DFT results

* FeGa3 (P42/mnm), point defect Zr_Ga (2-fold site), 1/24 substitution: MACE-MPA-0 (machine-learned potential) substitution energy 0.12 eV
* Zr2SnPtSe8 (P3m1), point defect S_Se (site 3 of 8), 1/32 substitution: r²SCAN+D3(BJ) substitution energy -0.45 eV